formula & symmetry & functional & result \\
\hline
Ca-Ir-In compound CaIrIn & #62 & vdW-DF-cx & D(E) averaged from about 0.4 eV below to about 0.4 eV above E$_F$ 0.458 states/eV per atom \\
Zr-Ni-Pd compound Zr$_2$NiPd & #26 & LDA & D(E) averaged from about 0.2 eV below to about 0.2 eV above E$_F$ 0.911 states/eV per atom \\
chromium vanadium phosphide (CrV$_3$P$_4$) & #6 & HSEsol & calculated E$_g$ 0.00 eV \\
Bi$_2$CuAuO$_2$S$_2$ & #115 & r2SCAN+D3(BJ) & reciprocal of the direction-averaged inverse hole effective mass 0.491 mₑ; median optical excitation energy 4.321 eV \\